Computed values

interstitial O in amorphous In-Ga-Zn oxide (In:Ga:Zn = 3:1:1), at a site where it rests at charge 0 as a peroxide ion, with O bonded to In at 2.23 Å, In at 2.26 Å, and O bonded to In at 2.08 Å, Ga at 2.14 Å / HISS (remark: a learned potential made the glass; not checked against measurements, and a related check on crystals missed; one site in one model) / trap depth E_c − E_t (0/−2): 0.65 eV / trap level E_t − E_v (0/−2): 2.65 eV
Mo₃Al in Pm-3n, free-standing (100) nanofilm (thickness 0.43 nm), transport at 300 K along the in-plane <100> axis of higher resistivity, slab of 3 atomic layers ending in Al/Mo planes on both sides / r2SCAN (remark: not checked against measurements; magnetic here, unlike the bulk, perhaps spuriously; functionals differ widely on its moments) / ballistic conductance per unit width at E − E_F = -0.2 eV: 4.98 G₀/nm / ballistic conductance per unit width at E − E_F = -0.1 eV: 4.90 G₀/nm / ballistic conductance per unit width at E − E_F = +0.1 eV: 4.00 G₀/nm / ballistic conductance per unit width at E − E_F = +0.2 eV: 3.96 G₀/nm
elementary step CH₃C(CH₃)NH* + * → CH₃C(CH₃)N* + H* on Mo(110) / rev-vdW-DF2 (remark: this method missed its lab check) / energy barrier for the surface reaction from the adsorbed initial state: 0.57 eV / E_a,app (from the gas-phase reactant): -1.52 eV
clean tungsten (110) surface, reaction MoOF4 → MoF4* + O* at a full inhibitor layer of aniline (bound by aniline → C6H6N* + ½ H2; 2.0 per nm²), less one molecule per cell,, lateral cell area: 1.48 nm² / r2SCAN+rVV10 / d(Mo–O) of the reacting pair at the TS: 2.43 Å / d(Mo–W) of the reacting pair at the TS: 2.50 Å / d(O–W) of the reacting pair at the TS: 2.02 Å
wet-etch reaction in which aqueous OH⁻ breaks the Si-Si bond of silicon modeled as a Si(SiH₃)(OH)₂-SiH₃ cluster, 1 M etchant, 3 more waters treated explicitly, associative channel / ωB97M-V/SMD//B3LYP-D4 (remark: this method missed its lab check) / free energy of the pre-reaction complex with respect to the isolated reactants at 25 °C: -10.8 kJ mol⁻¹ / ΔG of TS1 for Si-O bond formation at 25 °C with respect to the separate reactants: 33.4 kJ mol⁻¹ / Gibbs free energy of the first intermediate (adduct) relative to the separated reactants at 25 °C: 8.1 kJ mol⁻¹ / ΔG‡ of TS2 (Si–Si scission, 25 °C) measured from the separated reactants: 10.3 kJ mol⁻¹ / Gibbs free energy of the second intermediate (bond cleaved, new group on the central atom) relative to the separated reactants at 25 °C: -27.8 kJ mol⁻¹ / free energy of the third activated complex (H transfer) relative to the sum of the individual reactant free energies at 25 °C: -15.8 kJ mol⁻¹
free-standing h-BN monolayer with one hexagonal ring removed and its 6 rim atoms each terminated with one H, plus one Ni adatom / rev-vdW-DF2 on r2SCAN+rVV10 geometries (remark: not checked against measurements; the atom pulls one of the sheet's from its place; leaving the opening costs more) / barrier to cross the sheet from its landing position: 0.57 eV
Si-substituted rutile TiO₂ (1 Si_Ti per 16-f.u. cell), stress-free, space group Fmmm, the ideal rutile cell's axes a ≤ b / LDA (remark: the same calculation in r2SCAN+rVV10 missed its lab check; functionals disagree on whether it's polar; undoped rutile TiO2 comes out much too soft) / frequency of the a-polarised soft phonon: 104 cm⁻¹ / frequency of the soft mode polarized along b: 104 cm⁻¹ / c-axis soft-mode frequency: 64 cm⁻¹ / soft-mode fraction of the ionic dielectric constant along a: 0.19 / fraction of the b-axis ionic permittivity due to the soft mode: 0.19 / soft-mode share of the c-axis lattice permittivity: 0.48
amorphous Si₃N₄ surface with 4.3 NH₂ nm⁻² and 4.3 NH nm⁻², reaction [C5H7O2]* + WCl5 → Cl* + [C5H7O2]WCl4 at a full inhibitor layer of acetylacetone (enol) (bound by Hacac + NH2* → C5H7O2* + NH3; 3.4 per nm²), less one molecule per cell,, lateral cell area 1.16 nm², under 10 Pa of gas / transition-state theory on r2SCAN+rVV10 (remark: not checked against measurements; its edge-sharing tetrahedra may be unusually reactive; one patch of a glass that a learned potential made; the slab has a lower form; with estimated vibrations) / log10 of net reaction events per site per second at 250 °C, disregarding competing reactions: -21.3 / log10 of net reaction events per site per second at 400 °C, disregarding competing reactions: -15.7 / log10 of net reaction events per site per second at 550 °C, disregarding competing reactions: -13.2
RhCl(PF₃)₂(a) → RhCl(PF₃)(a) + PF₃(a) on silicon-precovered rhodium (111) at 10.2 Si nm⁻², simulation cell of 1.57 nm² in the surface plane / r2SCAN+rVV10//rev-vdW-DF2 (remark: the same calculation in rev-vdW-DF2 missed its lab check on clean surfaces' barriers; the surface itself rearranges; only an estimate, as no saddle converged; the slab's lower magnetic state isn't used; the clean surface's value is doubtful) / ΔE_a,app (covered − clean), with gas-phase reference states: -0.01 eV
InGaZnO₄ (amorphous), In atom (neighbours O at 2.14, 2.17, 2.18, 2.22, 2.28 and 2.36 Å; nearest metal Zn at 3.12 Å; 5.7 Å from the defect) at an O vacancy (charge +1; the missing O was bonded to 3 In and 1 Ga; nearest metals In at 2.0 Å, In at 2.1 Å, In at 2.4 Å, Ga at 2.4 Å and Ga at 2.9 Å) / LAK on r2SCAN geometries (remark: not checked against measurements; a learned potential made the glass; the isotropic part lacks core polarization; this form is never the stable one in HSE06) / ¹¹⁵In isotropic hyperfine coupling constant: 69.6 MHz / ¹¹⁵In A-tensor principal value (smallest by absolute value): 66.4 MHz / ¹¹⁵In hyperfine coupling tensor principal component (intermediate in magnitude): 66.6 MHz / ¹¹⁵In HFCC (largest-magnitude principal component): 75.6 MHz
Cu in Fm-3m, free-standing (100) nanofilm (thickness 0.72 nm), thickness: 4 atomic layers, adsorbate: O (ordered, top side only), coverage: 7.8 atoms/nm² / PBEsol on rescaled r2SCAN geometries (remark: this method missed its lab check on elements' work functions) / WF (avg. of top and bottom faces): 4.78 eV
gaseous Ir(acac)(C2H4)⁺, cation of: (acetylacetonato)(ethylene)iridium / ωB97M-V//ωB97X-D3(BJ) / GS spin multiplicity: 2